| Formula | Space group | System | Method | Remark | Result |
|---|---|---|---|---|---|
| CdTe (cadmium(II) telluride) | F-43m, No. 216 | (110) equi-biaxial tensile straining with free Poisson relaxation perpendicular to the plane | DFT (r2SCAN) | past the first instability in r2SCAN | strain energy (at 12% biaxial strain) 187.4 meV/atom; strain energy (at 14% biaxial strain) 245.2 meV/atom; strain energy (at 16% biaxial strain) 305.7 meV/atom; strain energy (at 18% biaxial strain) 366.6 meV/atom |
| TiSi | Pnma | Mn on Si's site | DFT (r2SCAN) | not checked against measurements | solution energy (against bulk Mn and bulk Si) 2.03 eV |
| a-InGaO (In:Ga = 1:5) | - | O atom (bonded to 1 In and 2 Ga; 1.44 Å from the defect) at an O vacancy holding one H (charge -1; as H on metal; the missing O was bonded to 3 Ga; nearest metals Ga at 1.7 Å, Ga at 1.8 Å, Ga at 2.2 Å, In at 3.2 Å and Ga at 3.4 Å) | DFT (r2SCAN) | not checked against measurements; a learned potential made the glass; metals trap two of the electrons, and in HSE06 such forms are almost never as stable as charge +1; without the cell's charged background, about 0.2 eV higher per unit of positive charge; with the core hole its sign may differ | initial-state O 1s binding-energy shift (relative to its element's mean in the defect-free film) -0.89 eV; initial-state O 1s binding-energy shift (relative to the same atom without the defect) -0.47 eV |
| reaction Ru(C6H6)(chd)* → Ru(cyclo[CCHCHCHCHCH])(chd)* + H* on Al-terminated RuAl(100) precovered with 6.2 CH3 per nm² | - | 1.61 nm² cell, chd: 1,3-cyclohexadiene | optB88-vdW//rev-vdW-DF2 | the same calculation in rev-vdW-DF2 missed its lab check on clean surfaces' barriers; the barrier may be too high, as the path starts above the reactants' lowest state; it binds differently on the clean surface | energy of the transition state less that on the clean surface, both relative to the gas 1.38 eV |
| ordered Hf0.5Zr0.5O2 | Pc, No. 7 | C-Ga pair (C_O–Ga_Hf), polar orthorhombic phase, Hf and Zr in alternate (001) planes, charge +1, on the O site with 2 Hf at 2.12 to 2.24 Å and 2 Zr at 2.15 to 2.26 Å, atom: Zr with 6 O at 2.03 to 2.27 Å and 1 C at 2.36 Å, 2.3 Å from the defect | HSE06 ΔSCF on r2SCAN geometries | such values missed their lab check, which had only other elements | core-level Zr 3d binding-energy shift (relative to the perfect crystal) -0.66 eV |
| H abstraction from CH3CH2I* forming CH3CHI* and H* on Ir(111) functionalized with 3.1 acac per nm² | - | 1.61 nm² cell, acac: acetylacetonate | r2SCAN+rVV10//rev-vdW-DF2 | the same calculation in rev-vdW-DF2 missed its lab check on clean surfaces' barriers; the layer has a lower arrangement that the search missed; the layer rearranges into a higher form than its reference, and a lower one may exist; the search may have missed a lower arrangement of the layer | activation barrier from the adsorbed reactant 1.84 eV; energy of the transition state relative to the gas-phase reactant 1.42 eV |
| Si (elemental silicon) | - | Te-Zn pair (Te_Si–Zn_Si), charge +1, spin 1/2, about Cs symmetry, nucleus: Te with 3 Si at 2.58 to 2.59 Å and 1 Zn at 2.69 Å, part of the defect, 3.94 Å from the atom with the most spin | hybrid DFT (HSE06) | probably depends on the cell's size; the isotropic part lacks core polarization; in a test radical the isotropic part was over 25% off the all-electron value | isotropic ¹²⁵Te hyperfine coupling a 52.3 MHz; axial ¹²⁵Te hyperfine coupling b (A∥ = a + 2b) -5.96 MHz |
| CH2NH* → CH2* + NH* on the Al/Cu-terminated θ-CuAl2(101) surface | - | - | rev-vdW-DF2 | - | C-N distance in the transition state (breaking bond) 2.01 Å; magnitude of the transition state's imaginary frequency (rigid slab) 453 cm-1; net Bader charge on the adsorbate in the transition state -1.72 e; zero-point correction to the forward barrier -0.11 eV |